Simulation summary

| Crystal | Space group | Functional | Result |
|---|---|---|---|
| CsI3 | Pnma | r2SCAN+rVV10 | root-mean-square displacement of Cs along one axis at 298 K 0.216 Å; root-mean-square displacement of I along one axis at 298 K 0.205 Å |
| olivine-type CaYGaO4 | Pnma | r²SCAN | root-mean-square displacement of Ca along one axis at 298 K 0.079 Å; root-mean-square displacement of Y along one axis at 298 K 0.067 Å; root-mean-square displacement of Ga along one axis at 298 K 0.070 Å; root-mean-square displacement of O along one axis at 298 K 0.080 Å |